Compound  Symmetry  Case  Functional  Remark  Result
Al2AsSb  R3m  +2% uniaxial strain along [11-20], other dimensions held  PET-MAD-S 1.6 (machine-learned potential)  -  energy relative to the unstrained cell 3.270 meV/atom; uniaxial stress, positive in tension 1.991 GPa
LaYAl2O6  R32  under biaxial strain of +2.4% in the (0001) plane, other dimensions fixed  MACE-MPA-0 (machine-learned potential)  -  energy relative to the unstrained cell 18.12 meV/atom; mean in-plane stress, positive in tension 10.70 GPa
In4TeSeS2  P3m1  ε_biax = +0.5% in the (0001) plane  PET-MAD-S 1.6+D3(BJ) (machine-learned potential)  -  energy relative to the unstrained cell 0.357 meV/atom; mean in-plane stress, positive in tension 0.393 GPa
Zr6TiGeO16  C2  ε_biax = -2.4% in the (001) plane  SevenNet-l3i5+D3(BJ) (machine-learned potential)  -  energy relative to the unstrained cell 6.819 meV/atom; mean in-plane stress, positive in tension -4.728 GPa
GaSbSe2Te  -  sheet, +4.5% biaxial strain in its plane  DFT (LDA)  -  energy relative to the unstrained cell 30.49 meV/atom; mean in-plane stress, positive in tension 3.683 N/m
Ti2Mo2CN  I-4m2  ε_biax = +1.2% in the (100) plane  PET-OMAD-S (machine-learned potential)  -  energy relative to the unstrained cell 3.697 meV/atom; mean in-plane stress, positive in tension 4.057 GPa
KLi4NbO5  P-1  ε_biax = +1.5% in the (001) plane  DFT-PBEsol  -  energy relative to the unstrained cell 2.470 meV/atom; mean in-plane stress, positive in tension 2.794 GPa
Ga3AlAs4  Pm  ε_biax = -1% in the (001) plane  PET-OMAD-S (machine-learned potential)  -  energy relative to the unstrained cell 2.193 meV/atom; mean in-plane stress, positive in tension -1.558 GPa
HfTiN2  Pmmn  ε_biax = +3% in the (001) plane  PET-OMat-S (machine-learned potential)  -  energy relative to the unstrained cell 29.24 meV/atom; mean in-plane stress, positive in tension 13.96 GPa
Al  -  ε_biax = -3.6% in the (110) plane  DFT-PBE  doubtful  energy relative to the unstrained cell 14.31 meV/atom
In2GaAlP4  Cm  -3% biaxial strain in the (001) plane  GFN1-xTB (tight binding)  -  energy relative to the unstrained cell 15.50 meV/atom; mean in-plane stress, positive in tension -3.558 GPa
gamma-InSe  R3m  +1.6% uniaxial strain along [11-20]  PBE+D3(BJ)  -  energy relative to the unstrained cell 1.193 meV/atom; uniaxial stress, positive in tension 0.807 GPa